| crystal | symmetry | case | functional | result |
|---|---|---|---|---|
| Ti2VCo3 | P-3m1, #164 | - | r2SCAN | size of the V NMR quadrupolar coupling CQ 0.545 MHz; frequency of the uppermost V NQR line 0.117 MHz |
| AgCl2 | C2/m, #12 | - | r²SCAN+rVV10 | electron effective mass along the c axis 2.2 mₑ; me* along b 3.8 mₑ |
| Pd2Cu2Al3 | R-3m, #166 | - | r2SCAN | interband ε2 at 3 eV 12; interband ε2 at 5 eV 6.8 |
| Sr2GdCu2GaO7 | Ima2, #46 | Gd-155 Moessbauer spectrometry | r2SCAN | δ(Gd) relative to the SmPd3 source 0.56 mm/s; electric quadrupole interaction parameter eQV_zz for gadolinium -2.91 mm/s; Vzz at the Gd nucleus -6.60 ×10²¹ V/m²; gadolinium electric field gradient (EFG) asymmetry parameter 0.18 |
| MgAu12In3 | P4/mmm, #123 | - | r2SCAN | PDOS(EF) of gold 5d orbitals per eV per atom of Au 0.096; PDOS(EF) of indium 5s orbitals per eV per atom of In 0.14; PDOS(EF) of indium 5p orbitals per eV per atom of In 0.47 |
| BaPd2As2 | P21/m, #11 | - | r2SCAN | volume-normalised absorption cross-section of a small spherical particle in water over 400–700 nm 29 μm²/μm³; volume-normalised absorption cross-section of a small spherical particle in water over 700–1350 nm 6.8 μm²/μm³ |
| Ta3Rh2Pt3 | Immm, #71 | - | r2SCAN | interband ε2 at 3 eV 20; interband ε2 at 5 eV 12 |
| C17H13N3O | P-1, #2 | - | r²SCAN+rVV10 | hull distance 252 meV per atom; cohesive energy (E_coh) 5.25 eV/atom; ρ 1.40 g/cc |